DFT results

CdMnOS (space group P4/nmm), on the lattice of CdCoOS; GGA-PBEsol; reflectance (589 nm): 31.20 %; refractive index at 589 nm: 1.817; Im(ñ) at 589 nm: 1.621; refractive index at 193 nm: 1.575; Im(ñ) at 193 nm: 1.428
SbFeO₃ (space group Pnma, #62); GGA-PBEsol (remark: not the ground state; doubtful); reflectance (589 nm): 31.16 %; refractive index at 589 nm: 2.119; Im(ñ) at 589 nm: 1.608; refractive index at 193 nm: 1.934; Im(ñ) at 193 nm: 1.809
Sr₄Hf₄O₁₁ (space group Amm2, #38), with the lattice vectors of Sr₄Ti₄O₁₁; HSE; reflectance (589 nm): 19.34 %; refractive index at 589 nm: 2.506; Im(ñ) at 589 nm: 0.366; refractive index at 193 nm: 2.517; Im(ñ) at 193 nm: 0.388
YFeGa (space group P4/nmm, #129), under biaxial strain of +2% in the (110) plane, other dimensions fixed; r²SCAN; reflectance (589 nm): 46.27 %; refractive index at 589 nm: 2.599; Im(ñ) at 589 nm: 2.529; refractive index at 193 nm: 1.494; Im(ñ) at 193 nm: 1.856
Ag₃CuBr₈ (space group R3̄m, #166); r²SCAN; reflectance (589 nm): 34.68 %; refractive index at 589 nm: 0.956; Im(ñ) at 589 nm: 1.425; refractive index at 193 nm: 2.148; Im(ñ) at 193 nm: 0.656
Al₂GaP₂As (space group I4mm, #107); LAK; reflectance (589 nm): 35.24 %; refractive index at 589 nm: 3.756; Im(ñ) at 589 nm: 0.761; refractive index at 193 nm: 1.460; Im(ñ) at 193 nm: 2.771
MgHfYAg (space group P4mm, #99), with the lattice vectors of MgHfZrAg; r²SCAN; reflectance (589 nm): 60.96 %; refractive index at 589 nm: 3.051; Im(ñ) at 589 nm: 3.853; refractive index at 193 nm: 1.299; Im(ñ) at 193 nm: 1.792
MgSiO₃ post-perovskite, (001)-plane biaxial strain: -2%; HSE06+BSE; reflectance (589 nm): 8.557 %; refractive index at 589 nm: 1.827; vs expt.: unstrained MgSiO3 (clinoenstatite, P21/c): refractive index = 1.66 (at 589 nm)
TiCo₂NiSi₅ (space group P3m1, #156); M11-L; reflectance (589 nm): 46.06 %; refractive index at 589 nm: 4.105; Im(ñ) at 589 nm: 2.093; refractive index at 193 nm: 1.817; Im(ñ) at 193 nm: 2.666
Ir₃PtAl₄ (space group P2/m, #10); MVS; reflectance (589 nm): 49.60 %; refractive index at 589 nm: 2.808; Im(ñ) at 589 nm: 2.790; refractive index at 193 nm: 2.184; Im(ñ) at 193 nm: 1.766
Co₄IrPtNi₂Al₈ (space group Fmm2, #42); r²SCAN; reflectance (589 nm): 44.11 %; refractive index at 589 nm: 2.279; Im(ñ) at 589 nm: 2.358; refractive index at 193 nm: 2.347; Im(ñ) at 193 nm: 2.042
Hf4ZrRh (space group P4/mmm), +0.5% uniaxial strain along [001]; LDA; reflectance (589 nm): 55.64 %; refractive index at 589 nm: 3.292; Im(ñ) at 589 nm: 3.356; refractive index at 193 nm: 1.198; Im(ñ) at 193 nm: 2.282
V3GaC (space group Cmcm), at 6 GPa; r²SCAN (remark: doubtful: two programs disagree under PBEsol); reflectance (589 nm): 52.39 %; Im(ñ) at 589 nm: 3.035; Im(ñ) at 193 nm: 2.376
PdCu (space group R3̄m, #166); GGA-PBEsol; reflectance (589 nm): 66.17 %; refractive index at 589 nm: 2.086; Im(ñ) at 589 nm: 3.891; refractive index at 193 nm: 1.107; Im(ñ) at 193 nm: 1.653
Ag₃Sn (space group P6₃/mmc, #194); r²SCAN; reflectance (589 nm): 71.85 %; refractive index at 589 nm: 2.084; Im(ñ) at 589 nm: 4.484; Im(ñ) at 193 nm: 1.503
Cd2SnSSe2 (space group P-3m1); GGA-PBEsol; reflectance (589 nm): 36.84 %; refractive index at 589 nm: 2.785; Im(ñ) at 589 nm: 1.820; refractive index at 193 nm: 1.116; Im(ñ) at 193 nm: 1.587